| Formula | Symmetry | Case | Theory | Remark | Result |
|---|---|---|---|---|---|
| intermetallic Sr2Rh3Ir(10-11) surface | R-3m, No. 166 | outermost layer Sr, subsurface Rh2Ir | r²SCAN | - | E_vac − EF 1.70 eV |
| Se3TeZn4 | P-43m, No. 215 | antisite selenium on the zinc sublattice (Se_Zn) | r2SCAN+rVV10 with HSE06 band edges | further charges may be stable | ZPL position for hole capture by a center of charge -2 1.41 eV; relaxation energy for hole capture in charge state -2 0.26 eV; mean energy of the phonons coupled to hole capture by a centre of charge -2 19 meV; lower bound on the Huang–Rhys factor S for hole capture in charge state -2 13.5; classical barrier for nonradiative hole capture in charge state -2 1.25 eV; emission maximum assuming radiative hole capture by a center of charge -2 1.15 eV |
| Cu2GeHgS2Se2 | C2, No. 5 | aluminum-for-germanium substitution (Al_Ge), optimal growth conditions for forming the defect | r2SCAN with HSE06 band edges | - | formation energy at the VBM for charge state 0 1.03 eV; formation energy at the VBM for charge state -1 1.05 eV |
| FOY | - | Na_i diffusion, rhombohedral, +1 charge state | HSE06 | this method missed its lab check | migration barrier in the (0 0 1) plane 3.30 eV |
| WMoS4 | P-6m2 | Re on Mo's site | r2SCAN+rVV10 with HSE06 band edges | - | ε(0/1+) − Ev 0.91 eV; Ec − ε(0/1+) 0.46 eV |
| iron silicide (FeSi2) | Cmce, No. 64 | interstitial hydrogen (H_i) | r2SCAN with HSE06 band edges | - | ε(0/1+) − Ev 1.50 eV; Ec − ε(0/1+) 0.09 eV |
| Bi2CuO4 | I4cm | (100) surface, ending in half a plane of Cu over O | r²SCAN | - | E_surf 0.18 J/m^2 |
| magnesium cadmium oxide (MgCd3O4) | P-43m, No. 215 | (210) slab, outermost layer Cd (out of MgCd), subsurface O, half a plane of Cd and O, from the bulk band edges | HSE06 | - | EA 4.21 eV |
| AsSiTe3 | R-3, No. 148 | selenium-for-tellurium substitution (Se_Te), optimal growth conditions for forming the defect | r2SCAN+rVV10 with HSE06 band edges | - | formation energy at the VBM for charge state 0 0.33 eV; formation energy at the VBM for charge state -2 2.50 eV |
| β-Li2O3Ti(101) surface | C2/c, No. 15 | outermost layer Li2O3Ti, subsurface Li2O3Ti | r²SCAN | - | E_surf 0.87 J/m^2 |
| titanium tantalum sulfide (Ti3TaS8) | R-3m, No. 166 | - | r2SCAN+rVV10 | - | ΔHf -1.44 eV per atom |
| O4SiV2(110) surface | Fd-3m, No. 227 | outermost layer half a plane of V, subsurface O, from the bulk band edges | r2SCAN+U | - | EA 2.10 eV |
| InPS4 | I-4, No. 82 | antisite sulfur on the indium sublattice (S_In) | HSE06 | - | ε(2+/3+) − Ev 0.08 eV; Ec − ε(2+/3+) 3.42 eV; ε(1+/2+) − Ev 0.30 eV; Ec − ε(1+/2+) 3.20 eV; ε(0/1+) − Ev 0.95 eV; Ec − ε(0/1+) 2.55 eV |
| barium strontium oxide (BaSr3O4) | Pm-3m, No. 221 | (100) slab, outermost layer Sr2O2, subsurface BaSrO2, from the bulk band edges | HSE06 | - | EA 0.25 eV |
| Ag2Al2SSe3 | C2, No. 5 | selenium-site vacancy (V_Se), at (0, 0.71, 0), Wyckoff 2a | HSE06 | - | ε(0/2+) − Ev 0.97 eV; Ec − ε(0/2+) 1.53 eV; ε(1-/0) − Ev 2.10 eV; Ec − ε(1-/0) 0.40 eV |
| MgGe0.875Si0.125N2 | Pna2_1, No. 33 | random alloy | r²SCAN | - | atomic volume 11.6 Å³ per atom |